DFT results

Sc₆RuTe₂ (P6̄2m, hexagonal), ε_[11̄00] = -0.75%, uniaxial; DFT-PBEsol (remark: doubtful: the cells may differ in a second way, such as a distortion that only some of them made, so their differences needn't come from the stated change); density of states within about 0.2 eV of the Fermi level 1.020 states/eV per atom
Mn3Fe3PtCo (P4mm); DFT-r2SCAN; density of states within about 0.2 eV of the Fermi level 0.942 states/eV per atom; spin polarisation near the Fermi level -1.23 %; largest spin moment on one atom 3.072 μB
Hf3Fe4Al (R-3m); v2-sregTM; density of states within about 0.2 eV of the Fermi level 0.674 states/eV per atom
Ti₃WRu₃Co (P4mm, tetragonal); BLYP; density of states within about 0.2 eV of the Fermi level 0.955 states/eV per atom